DFT results

Formula & Space group & System & Theory & Remark & Result \\
\hline
triclinic Ge$_3$Sb$_2$SeTe$_5$ & P1, no. 1 & Bi replacing Ge (site 2 of 3), 1 in 9 & BEEF-vdW & - & density of states N(E) averaged over approximately E$_F$ ± 0.4 eV 0.357 states/eV per atom \\
(11$\bar{2}$0) rhombohedral YSc$_2$Pd$_4$Zn surface & R$\bar{3}$m, no. 166 & 6.8 Å film & PBEsol & - & surface energy per unit area 1.28 J m-2 \\
Nb3Ru4Al & P4/mmm & - & PBEsol & - & density of states N(E) averaged over approximately E$_F$ ± 0.2 eV 0.756 states/eV per atom; polycrystalline shear modulus in the Voigt-Reuss-Hill approximation 87.02 GPa; VRH-averaged elastic modulus E 233.1 GPa; second-order elastic constant C$_{11}$ 379.7 GPa; second-order elastic constant C$_{12}$ 164.3 GPa; second-order elastic constant C$_{13}$ 191.6 GPa \\
(010) monoclinic Hf$_3$TaNb$_2$C$_6$ surface & C2/m, no. 12 & 9.6 Å film & rev-vdW-DF2 & doubtful: it includes the strain energy of another functional's geometry & surface energy per unit area 3.72 J m-2 \\
GeS2 & Fdd2 & Sn substituting for Ge (site 1 of 2), 1 in 12 & HSE06 & doubtful: two programs disagree under PBEsol & cell parameter a 10.98 Å; cell length c 8.310 Å; relative change in volume per atom 1.240 % \\
C40 molybdenum disilicide & - & Rh replacing Si, 1 in 18 & PBEsol & - & substitutional energy 1.10 eV \\
Ta2Nb3CN4 & P-6m2 & V substituting for Nb (site 2 of 2), 1 in 12 & r²SCAN+rVV10 & - & density of states N(E) averaged over approximately E$_F$ ± 0.4 eV 0.306 states/eV per atom \\
(100) orthorhombic CrRu$_3$ surface & Pmmn, no. 59 & 8.4 Å film & HSE06 & - & theoretical bandgap 0.00 eV \\
tetragonal Sr$_2$FeAlO$_6$ & P4/mmm, no. 123 & neutral O monovacancy (next to 1 Al and 1 Fe), 40-atom cell & HSE06 & doubtful & net μ$_{spin}$ per cell 15.07 Bohr magnetons \\
tetragonal Ti$_3$MoGa$_2$ & P4/mmm, no. 123 & - & WC & - & theoretical bandgap 0.00 eV \\
CoPdNi3 & Cm & (010) surface, 5.1 Å film & r2SCAN & - & surface energy per unit area 2.18 J m-2 \\
monoclinic Y$_2$FeC$_2$ & C2/m, no. 12 & - & PBEsol+DMFT & - & largest long-lived d-shell local moment in the paramagnetic state 0.731 Bohr magnetons; max. instantaneous d moment 1.879 Bohr magnetons; quasiparticle mass enhancement 1/Z 1.818 \\
hexagonal Zr$_6$FeGa$_2$ & P$\bar{6}$2m, no. 189 & neutral Ga monovacancy, 27-atom cell, from the pure elements & MACE-MPA-0 (machine-learned potential) & - & formation energy 2.97 eV \\
monoclinic Ga$_7$AlP$_3$As$_5$ & Cm, no. 8 & N replacing P (site 3 of 3), 1 in 6 & r2SCAN & - & cell parameter a 12.94 Å; b-axis length 3.916 Å; cell length c 13.51 Å; average bond length at the dopant site (4 nearest neighbors) 2.049 Å; relative change in volume per atom -3.415 % \\
DyVO4 & I41/a & (001) surface, 5.6 Å film & HSE06 & - & net magnetization 0.83 μ_B/atom \\
V5Pt4Ni & P4/mmm & (101) surface, 10.5 Å film & r2SCAN & - & workfunction 4.41 eV \\